Compound & Space group & System & Functional & Mean lattice thermal conductivity at 300 K by the Boltzmann equation in HSE06, with one element's mass changed [W/(m K)] & Lattice thermal conductivity in its best direction at 300 K by the Boltzmann equation in HSE06, with one element's mass changed [W/(m K)] & Lattice thermal conductivity in its worst direction at 300 K by the Boltzmann equation in HSE06, with one element's mass changed [W/(m K)] & Ratio of the best direction's lattice thermal conductivity to the worst's at 300 K by the Boltzmann equation in HSE06, with one element's mass changed & Mean lattice thermal conductivity with one isotope of each element at 300 K by the Boltzmann equation in HSE06, with one element's mass changed [W/(m K)] & Mean width of the phonons, as a share of their frequency, at 300 K by the Boltzmann equation in HSE06, with one element's mass changed [%] \\
\hline
SrNb2O6 & Pbcn & temperature: 300, mass of: Sr, mass: 40.1 & Boltzmann equation in the hybrid HSE06, with Sr's mass set to 40.1 & 3.16 & 4.70 & 2.13 & 2.21 & 3.18 & 2.23 \\